Calculated properties

At the PBE level, TaVTeSe7 (space group P1) shows an average distance d_avg from Se to the 5 nearest atoms of 2.786 Å.